Al2 Na2 S3 Se1 [C2]
functional: DFT (r2SCAN)
E_hull: 3 meV per atom
cohesive energy of the solid: 3.96 eV/atom
density: 2.44 g/cm3

CaNi(AsO4)(OH) [P212121]
functional: r²SCAN+U
E_hull: 0.0 meV per atom
density: 4.32 g/cm3
experiment: density 4.27 g/cm³ (nickelaustinite, calculated from X-ray cell; natural, contains some Cu, Zn, Fe, Mg, Co)